Formula & Space group & Case & Functional & Remark & Calculated VBM–CBM gap [eV] & expt. \\
\hline
AuSn4 & - & (010)-oriented slab, ~12 Å thick & HISS & - & 0.0 & - \\
ordered In0.6Ga0.4As0.6Sb0.4 (010) surface & Imm2 & 6.5 Å thick & PBEsol & - & 0.0 & - \\
Ni3InAl2 & - & (110)-oriented slab, film thickness ~8 Å, plane indexed on the ordered lattice, Mg replacing the outermost Al atoms & HSE06 & - & 0.0 & - \\
ordered Ta0.2Nb0.8 (001) surface & I4/m & 6.5 Å thick & PBEsol & - & 0.0 & - \\
ordered Li3As0.5Sb0.5 (11-20) surface & P-6m2 & 4.5 Å thick & r²SCAN & - & 1.3 & - \\
PbCl2F & I4/mmm & - & HSE06 & - & 1.6 & - \\
In2AlAs2Sb (010) surface & Cm & 6.5 Å thick & LDA & - & 0.3 & - \\
BaCuAs & I41md & - & HISS & - & 1.0 & - \\
Ag3PSe4 (100) surface & Pmn21 & 11.8 Å thick & HSE12 & - & 2.2 & - \\
MgGa2GeN4 (100) surface & I-42m & 6.9 Å thick & r²SCAN & doubtful: the gap is so narrow that the bands may be crossed or inverted & 0.1 & - \\
hexagonal close-packed aluminum (10-11) surface & - & 19.6 Å thick & r²SCAN & - & 0.0 & bulk Al (phase not stated): band gap 0 eV (a metal, no gap) \\
LaLuTa2N4O2 & Fmm2 & - & HSE06 & - & 2.0 & - \\
WRh3 (100) surface & I4/mmm & 7.6 Å thick & HSE06 & - & 0.0 & - \\
AuCu2In4 & - & (100) film, about 11 Å thick (on the ordered crystal's own axes), with Sn for the outermost In & optB88-vdW & - & 0.0 & - \\
ordered AlAs0.5Sb0.5 (010) surface & Pmc21 & 7.2 Å thick & HSE06 & - & 1.3 & - \\
Bi2In2Sb2Se9 & C2/m & - & PBEsol+D3(BJ) & - & 0.3 & - \\
Hf2Sn3Se10 & C2/m & two-dimensional crystal, thickness 1 layer & HSE03 & doubtful & 0.3 & - \\
CoVO4 (110) surface & Cmcm & 13.5 Å thick & MS-PBEl & - & 0.5 & - \\
TaNb2Mo3 (101) surface & P4/mmm & 9.1 Å thick & HSE06 & - & 0.0 & - \\
Sc2NiGa & P4/mmm & - & HISS & - & 0.0 & - \\
MnCo3 (0001) surface & R-3m & 9.9 Å thick & HSE06 & - & 0.0 & - \\
SrRh2Ga2 & P4/nmm & (100) surface, 8.7 Å film & HSE06 & - & 0.0 & - \\
HfGeSe4 & I41/a & - & r²SCAN & - & 0.0 & - \\
orthorhombic palladium monogermanide (110) surface & - & 7.6 Å thick & PBEsol & - & 0.0 & - \\
NbCoNiAl & F-43m & (110) surface, 6.3 Å film & HSE06 & - & 0.0 & - \\
La2OSe2 & Cmc21 & - & LDA & - & 1.9 & - \\
Cs2NaScH6 & Fm-3m & - & N12-SX & - & 4.3 & - \\
MgY2Au (110) surface & P4/mmm & 10.4 Å thick & HISS+SOC & - & 0.0 & - \\
HfWTi2O8 & Cmmm & (010) surface, 10.0 Å film & HISS & - & 0.0 & - \\
Al2O3 (aluminum oxide) & C2/c & (110) face, 9.3 Å thick & optPBE-vdW & - & 3.8 & bulk Al2O3 (hR10, R-3c): band gap 8.7 eV (ceramic, >99% purity) \\
Y2PtTe & - & (11-20)-oriented slab, film thickness ~12 Å, plane indexed on the ordered lattice, Ni replacing the outermost Pt atoms & r²SCAN & - & 0.0 & - \\
TiIrPt (10-10) surface & P63/mmc & 11.3 Å thick & HSE06 & - & 0.0 & - \\